LiHfRhGe (space group F-43m); WC; incompressibility: 151 GPa
PdBiSn (space group R3m); PET-OMat-S (machine-learned potential); lowest ω_opt(Γ) (< 0 if imaginary): 57.88 cm^-1
AuCu2AsSe4 (space group P-42m); PET-OMAD-S (machine-learned potential); C44: 23.45 GPa; Poisson's ratio from the Hill-averaged bulk and shear moduli: 0.333; longitudinal sound speed in the polycrystalline material: 3.329 km/s; shear sound speed (polycrystalline): 1.667 km/s; Debye temperature derived from elastic moduli: 206.7 K
TeO2 (space group P42/mbc); r2SCAN+D3(BJ); median energy of optical transitions: 6.782 eV
krypton (space group P6_3/mmc), at 8 GPa; rVV10; mean atomic volume: 28 Å³ per atom
NbGe2 (space group Pnma); PBEsol; DOS within ~0.4 eV of EF: 0.561 states/eV per atom; GH: 89.82 GPa; isotropic Young's modulus in the Voigt–Reuss–Hill (VRH) scheme: 224.1 GPa; Poisson's ratio from the Hill-averaged bulk and shear moduli: 0.248; longitudinal sound speed in the polycrystalline material: 5.823 km/s; shear sound speed (polycrystalline): 3.373 km/s
magnesium phosphide (space group C2/m); SevenNet-l3i5 (machine-learned potential); heat of formation: -0.6 eV/atom; vs experiment: Mg3P2 (cubic, Ia-3): formation enthalpy = -466 kJ/mol
CaAgAsS4 (space group I-4), I-4 order with 78% unlike pairs; PBEsol; heat of formation: -0.6 eV/atom
Ca3MgZn2N2As2 (space group Pm), on the lattice of Ca3CdZn2N2As2; r²SCAN; median energy of optical transitions: 4.128 eV
C6H5AsO3 (space group P2_1/m), at 1 GPa; HSE06+D3; crystal density: 2.126 g/cm³; average distance from each atom to its closest neighbor: 1.185 angstrom; average nearest-neighbor distance at the 3-coordinate As site: 1.749 angstrom
Ru4CuPt3Al8 (space group I4/mmm); r2SCAN-L (remark: doubtful: it includes the strain energy of another functional's geometry); heat of formation: -0.8 eV/atom
TaTi (space group P4/nmm); BEEF-vdW; mean atomic volume: 18 Å³ per atom